Calculated properties

DFT (r2SCAN) run on Ba4SrSn5O15 [P4/mmm], (102) surface, ending in SrO over SnO2, from the bulk band edges finished: VBM depth below vacuum = 5.24 eV
DFT (r2SCAN) run on MgZnS2(100) surface [Pmc2_1, orthorhombic], ZnS termination above MgS, from the bulk band edges finished: VBM depth below vacuum = 6.94 eV
hybrid DFT (HSE06) run on KAgSe(100) surface [P4/nmm, tetragonal], KAgSe termination above KAgSe, from the bulk band edges finished: VBM depth below vacuum = 4.25 eV
DFT (r2SCAN) run on Tl2AlF5 [Cmcm], (110) surface, ending in half a plane of Tl over 2 F, from the bulk band edges finished: VBM depth below vacuum = 6.37 eV
DFT (r2SCAN) run on Ba3In2O5Cl2 [I4/mmm], (001) surface, ending in Cl over Ba, from the bulk band edges finished: VBM depth below vacuum = 5.64 eV
r²SCAN+rVV10 run on Mg3HgTe4 [P-43m], (110) surface, ending in MgHgTe2 over Mg2Te2, from the bulk band edges finished: VBM depth below vacuum = 5.99 eV
DFT (r2SCAN) run on LuAlO3(001) surface [Pnma, orthorhombic], O termination above 2 O and Lu, from the bulk band edges finished: VBM depth below vacuum = 6.43 eV
DFT (r2SCAN) run on Zr2Ru3Sb2(01-15) surface [R3m, rhombohedral], Sb termination above Ru, from the bulk band edges finished: VBM depth below vacuum = 4.08 eV
r²SCAN+rVV10 run on HfMo2O8 [P-3m1], (0001) surface, ending in O over Mo, from the bulk band edges finished: VBM depth below vacuum = 9.18 eV
hybrid DFT (HSE06) run on KGdPdO3(20-1) surface [C2/m, monoclinic], O termination above K, from the bulk band edges finished: VBM depth below vacuum = 5.31 eV
hybrid DFT (HSE06) run on C24H18CuN2O8 [P-1], (101) surface, ending in OH (out of OH2) over C2OH (out of C3OH), C5O2H3 (out of C5O2NH4) and Cu, from the bulk band edges finished: VBM depth below vacuum = 6.41 eV
hybrid DFT (HSE06) run on Cu2Al2Te3S(11-1) surface [C2, monoclinic], Al termination above Te, from the bulk band edges finished: VBM depth below vacuum = 5.54 eV
hybrid DFT (HSE06) run on GaRhF6 [R-3], (10-11) surface, ending in half a plane of Ga over F, from the bulk band edges finished: VBM depth below vacuum = 8.37 eV
hybrid DFT (HSE06) run on SiO2 [P-1], (001) surface, ending in O over Si, from the bulk band edges finished: VBM depth below vacuum = 11.56 eV; vs experiment: SiO2 (amorphous): ionisation energy 9.4 eV
r²SCAN+U run on Fe(SeO3)F(001) surface [P2_1/c, monoclinic], O termination above Se, from the bulk band edges finished: VBM depth below vacuum = 6.91 eV
hybrid DFT (HSE06) run on Cu2GaAlTe4(101) surface [I-42m, tetragonal], Te termination above Cu, Te and Al, from the bulk band edges finished: VBM depth below vacuum = 5.55 eV